Computed values

| Compound | Theory | C-N distance in the transition state (breaking bond) [Å] | Magnitude of the transition state's imaginary frequency (rigid slab) [cm-1] | Net Bader charge on the adsorbate in the transition state [e] | Zero-point correction to the forward barrier [eV] |
|---|---|---|---|---|---|
| surface reaction HCN_ads → CH_ads + N_ads on tetragonal MoSi$_{2}$(110) terminated by both Mo and Si atoms | rev-vdW-DF2 | 2.06 | 413 | -2.37 | -0.10 |
| the reaction CH3N* → CH3* + N* on Ni/Si-terminated NiSi(010) (axes b < a < c) | rev-vdW-DF2 | 2.04 | 436 | -1.58 | -0.10 |